Compound, Space group, Method, Barrier to splitting gaseous NH3 in r2SCAN [eV], Barrier to splitting adsorbed NH3 in r2SCAN [eV], Transition-state energy for splitting NH3 in r2SCAN [eV], Adsorption energy of whole NH3 in r2SCAN [eV], Energy of NH3's fragments side by side in r2SCAN [eV]
LaNiGa₂(131), "Cmcm, orthorhombic", DFT (r2SCAN), 0.00, 0.86, 0.00, -0.86, -1.22